DFT results

Formula & Symmetry & Functional & Remark & Enthalpy of formation [eV/atom] \\
\hline
Ti2IrAg & P4/mmm & MACE-MPA-0 (machine-learned potential) & - & -0.34 \\
Ni3Rh & Pm-3m & PET-OMat-S (machine-learned potential) & - & 0.04 \\
Sr3V2O8 & R-3m & GGA-PBEsol & - & -2.93 \\
Li2ZrP2 & P-3m1 & WC & - & -0.97 \\
Ir₃Ru & I4/mmm & HSE & doubtful: it includes the strain energy of another functional's geometry & -0.02 \\
CaSr₂BN₃ & P4/mmm & HSE & - & -0.99 \\
Mo₂WTaAs₄ & Amm2 & TPSS & doubtful: it includes the strain energy of another functional's geometry & -0.21 \\
CmPt₂ & Fd3̄m & GGA-PBEsol & - & -1.05 \\